Computed values

[r2SCAN+U] tetragonal perovskite SrCrO3: colour CIELAB (L*) = 50, colour CIELAB (a*) = -7, colour CIELAB (b*) = -2, colour CIELAB (C*) = 7
[r²SCAN] LaRhP [I41md]: colour CIELAB (L*) = 77, colour CIELAB (a*) = 0.00, colour CIELAB (b*) = 7, colour CIELAB (C*) = 7